{"compound": "added chlorine atom in amorphous Ru72B28", "system": "mean over sampled cells, zero-point vibrations neglected", "method": "PBEsol on rescaled r2SCAN geometries", "remark": "not checked against measurements; a most stable site has a host atom moved to another place, and a lower one may have been missed; one hop may have a higher saddle; leaves out a cell with no converged saddle; for H in metallic glasses such barriers are mostly above the measured ones; a learned potential made the glass", "activation energy of diffusion [eV]": 2.53}
{"compound": "hexagonal germanium dioxide", "system": "Al_Ge-H_i associate, charge +1, spin 1/2, about C1 symmetry, nucleus: Ge with 4 O at 1.73 to 1.74 Å, 3.56 Å from the atom with the most spin", "method": "r2SCAN on HSE06 geometries", "remark": "HSE06, which gave the structure, may spread the hole too far; the isotropic part lacks core polarization", "isotropic ⁷³Ge hyperfine coupling a [MHz]": 2.25, "axial ⁷³Ge hyperfine coupling b (A∥ = a + 2b) [MHz]": -0.06}
{"compound": "adsorbed Al(CH2CHCH2)Cl2 on Al-terminated Ni2Al3(10-11)", "method": "RPBE//rev-vdW-DF2", "remark": "the same calculation in rev-vdW-DF2 missed its lab check on binding energies", "harmonic free energy of adsorption at 10 Pa (200 °C) [eV]": -0.12, "harmonic free energy of adsorption at 10 Pa (300 °C) [eV]": 0.19, "harmonic free energy of adsorption at 10 Pa (400 °C) [eV]": 0.50}
{"compound": "hexagonal rhenium", "space_group": "P6_3/mmc", "system": "Bi substituting for Re at the I2 intrinsic stacking fault on (0001)", "method": "r2SCAN", "remark": "this method missed its lab check; the reference site may not be converged", "change in the fault energy per 1% of sites (estimated for a dilute random solution) [mJ/m²]": -3.6}
{"compound": "B3 aluminum arsenide", "system": "Ti_Al, total magnetic moment 0 μB for q = +1 and 1 μB for q = 0", "method": "HISS", "remark": "such barriers missed their lab check, and real ones can be far lower", "classical capture barrier from the configuration-coordinate curves (hole capture at charge 0) [eV]": 0.08, "Marcus capture barrier (hole capture at charge 0) [eV]": 0.07}
{"compound": "amorphous In-Ga oxide (In:Ga = 2:1)", "system": "O atom (bonded to 1 In and 2 Ga; 3.50 Å from the defect) at interstitial H (charge +1; as a hydroxyl; nearest metals Ga at 2.4 Å, In at 2.6 Å, Ga at 2.7 Å, In at 2.7 Å and Ga at 2.8 Å)", "method": "LAK on r2SCAN geometries", "remark": "such values missed their lab check; a learned potential made the glass", "quadrupole coupling C_Q of ¹⁷O [MHz]": 3.45}
{"compound": "gaseous AlMe2(nPr)", "system": "name: dimethyl(propyl)aluminium", "method": "binary-encounter-Bethe (BEB) theory on G0W0 levels//ωB97X-D3(BJ)", "remark": "this method missed its lab check", "peak total electron-impact ionization cross section [Å²]": 19.1}
{"compound": "layered hexagonal GaN alloyed with Mg and Hf (16.7% and 16.7% of the cation sublattice, respectively), flat layers imposed", "system": "in-plane lattice fixed to that of wurtzite (0001) at -2% biaxial strain, one Ga32Mg8Hf8N48 special quasirandom structure", "method": "LDA", "remark": "not checked against measurements", "lattice constant a [Å]": 3.187, "lattice constant c [Å]": 5.051}
{"compound": "gas-phase dissociative electron attachment e⁻ + Co(CO)(NO)(PMe3) → Co(NO)(PMe3)⁻ + CO", "method": "r2SCAN-D4//ωB97X-D3(BJ)", "remark": "not checked against measurements; a structure keeps a stray imaginary mode", "thermochemical threshold energy at 0 K [eV]": 1.65}
{"compound": "Bi", "space_group": "R-3m", "system": "(10-11) surface, A7 structure, 18.7 Å slab, with a stepped cut in a cell of 9.06 × 9.80 Å at 62°, on one of the slab's two faces, for the Bi atom 0.99 Å below the outermost atom", "method": "r2SCAN", "remark": "may depend on the slab's thickness", "Bader charge [e]": -0.02, "shortest Bi-Bi distance [Å]": 3.056}
{"compound": "bixbyite indium oxide", "system": "Mo_In-V_In associate, charge +1, spin 1/2, on the In site with 6 O at a mean 2.18 Å and the In site with 6 O at a mean 2.19 Å, about C1 symmetry, nucleus: In with 6 O at 2.11 to 2.27 Å, 2.22 Å from the atom with the most spin", "method": "r2SCAN on HSE06 geometries", "remark": "this charge is never the stable one; the isotropic part lacks core polarization", "isotropic ¹¹⁵In hyperfine coupling a [MHz]": -80.6, "axial ¹¹⁵In hyperfine coupling b (A∥ = a + 2b) [MHz]": -2.74}
{"compound": "Co", "space_group": "P63/mmc", "system": "in tension along [2-1-10], other stresses relaxed", "method": "PBEsol", "remark": "this method missed its lab check; the functionals may not fail in the same way", "ideal tensile strength (first peak of the true stress) [GPa]": 13.3, "ratio of the ideal strength to the Young's modulus": 0.042}
{"compound": "SiO2-on-Si(001) system compressed by 1.5% along both in-plane axes", "system": "Si atom (bonded to 4 O at 1.61 to 1.62 Å; bonded to the added O; 4.7 Å into the amorphous SiO2 from the interface) at interstitial O (charge -1; spin moment 1 μB; 4.1 Å into the amorphous SiO2 from the interface) in a stack", "method": "PBEsol ΔSCF on HSE06 geometries", "remark": "atoms' shifts narrowly missed their lab check; one small model of the interface; includes a wider rearrangement of the stack; atoms move off their sites; a lower structure may be missing; the frozen core made Si's shifts 12% too large in test molecules; not converged with the cell's size", "initial-state part of the Si 2p shift (relative to the same atom without the defect) [eV]": -0.42}
{"compound": "bare monoclinic ZrO2(-111)", "system": "surface Zr atom (bonded to 6 O, and to C of the adsorbate; 1.4 Å below the adsorbate-free surface's top heavy atom) beside intact adsorbed GaMe3, coverage 0.75 per nm²", "method": "HSE06 ΔSCF on r2SCAN+rVV10 geometries", "remark": "its lab check passed, but had no case like this; less sure for a transition metal in a compound", "core-level Zr 3d5/2 binding-energy shift (relative to the substrate's own line) [eV]": 0.22}
{"compound": "cubic hafnium carbide", "space_group": "Fm-3m", "system": "In diffusion by exchange with a vacancy, on the Hf sublattice, in a pair with one Hf vacancy", "method": "PBEsol on r2SCAN geometries", "remark": "not checked against measurements; a lower resting form isn't counted", "solute-vacancy binding energy (positive if they attract) [eV]": 1.89}
{"compound": "C", "space_group": "Fd-3m", "system": "Pt on C's site, charge -2, spin 1, about C3v symmetry, nucleus: C with 4 C at 1.51 to 1.55 Å, 4.01 Å from the atom with the most spin, mean of 3 alike", "method": "HSE06", "remark": "the ground state is unsure", "principal ¹³C hyperfine value (smallest in size) [MHz]": 8.55, "principal ¹³C hyperfine value (middle in size) [MHz]": 8.62, "principal ¹³C hyperfine value (largest in size) [MHz]": 11.1, "core-polarization part of the isotropic ¹³C hyperfine coupling [MHz]": -0.59}
{"compound": "the aqueous cleavage of the In-O bond of In(OH)F(H2O)-OIn(OH)2(H2O) (a cluster model of In2O3) by H3PO4", "system": "3 further explicit waters, etchant at 1 mol/L, a path on which the metal first binds the new group", "method": "LC-ωPBE-D3(BJ)/SMD//B3LYP-D4", "remark": "this method missed its lab check; the change with temperature is unreliable; the metal has fewer neighbors than in many solids, so may react far more easily than its film; the metal may hold too few waters; ωB97M-V's barriers on metals are below measured ones; forms with a further bridge, which can be much lower, were left out", "log10 of the Eyring rate per bond in s⁻¹ (80 °C, 1 mol/L of etchant)": 5.7, "log10 of the Eyring rate per bond in s⁻¹ (160 °C, 1 mol/L of etchant)": 6.8}
{"compound": "gaseous MoCp", "system": "name: (cyclopentadienyl)molybdenum", "method": "binary-encounter-Bethe (BEB) theory on G0W0 levels//ωB97X-D3(BJ)", "remark": "not checked against measurements", "electron-impact ionization rate coefficient (Maxwellian electrons, kT = 2 eV) [m³/s]": 2.4e-15, "electron-impact ionization rate coefficient (Maxwellian electrons, kT = 3 eV) [m³/s]": 1.1e-14, "electron-impact ionization rate coefficient (Maxwellian electrons, kT = 5 eV) [m³/s]": 4.8e-14, "electron-impact ionization rate coefficient (Maxwellian electrons, kT = 10 eV) [m³/s]": 1.8e-13}
{"compound": "Ga-site vacancy close to the interface of SiO2 on the polar GaN faces", "system": "3.3 Å into GaN from interface 1, Ga-face GaN (0001) / SiO2, 4-fold N coordination", "method": "TASK", "remark": "one site in one model; the same calculation in HSE06 missed its lab check", "transition level above valence band of GaN (0/-1) [eV]": 0.31}
{"compound": "sapphire (alumina)", "system": "C_O-Ga_Al associate, charge +1, spin 1/2, about C1 symmetry, nucleus: Ga with 5 O at 1.89 to 2.11 Å and 1 C at 2.01 Å, part of the defect, 2.01 Å from the atom with the most spin", "method": "r2SCAN on HSE06 geometries", "remark": "this charge is never the stable one", "quadrupole coupling eQVzz/h of ⁶⁹Ga [MHz]": -27.5, "net spin on the atom (in its Voronoi cell) [electrons]": 0.026}
{"compound": "single Rh dopant replacing a host atom 3.1 Å under the W(100) surface", "method": "r2SCAN+rVV10 on rescaled rev-vdW-DF2 geometries", "remark": "the same calculation in rev-vdW-DF2 missed its lab check on pure metals", "substitution energy (Rh taken from solid Rh, W returned to solid W) [eV]": 1.07, "segregation energy (from the like site 4.6 Å deep, negative if this site is favored) [eV]": 0.26}
{"compound": "polar Pca2_1 ZrO2(001) slab between the (110) faces of two tungsten electrodes shorted together", "system": "8 cation planes thick, bcc W strained to fit the film, abrupt single-domain model, polarization counted from cubic fluorite, with 1 O added for each outermost cation at its top interface, polarized toward the top interface, at the interface that the polarization points toward", "method": "r2SCAN+rVV10", "remark": "not checked against measurements", "distance from the film's outermost cations to the electrode's first plane [Å]": 2.74, "buckling of the electrode's first plane [Å]": 0.50, "Bader charge of the nearer half of the electrode [e/nm²]": 7.31, "mean Bader charge of the film's outermost O [e]": -1.25, "greatest height of the film's O beyond its outermost cations [Å]": 1.37}
{"compound": "m-HfO2(-111) fluorinated to 18.3 F per nm²", "system": "reaction Hf* + 4 F* + 4 CH3OH(g) → Hf vacancy + Hf(OCH3)4(g) + 4 HF(g) at a top Hf atom (originally bonded to 6 F; already out on the surface, 6.3 Å from its lattice site), surface: rebuilt, cell area: 1.31 nm²", "method": "HSE06-D3(BJ)//r2SCAN+rVV10", "remark": "r2SCAN+rVV10 missed its lab check on which materials etch; the surface has many rebuilt forms, and lower ones may exist; the surface is metastable, as it has a lower form", "overall reaction energy per atom removed [eV]": 4.16}
{"compound": "a free-standing (111) film of 6 cation layers cut from polar orthorhombic (Pca21) ZrO2", "system": "polar axis c, with 1 × (OH⁻ added on the positive face and H⁺ added on the negative face), doped with 2 La for Zr and 1 O vacancy per 46 Å² cell, dopants in the outermost cation layer at the polarization's negative face", "method": "PBEsol on r2SCAN+rVV10 geometries", "remark": "not checked against measurements; includes a lasting rearrangement of the host", "solution energy (taking up hexagonal La2O3 and giving off monoclinic ZrO2) [eV per La]": -0.719}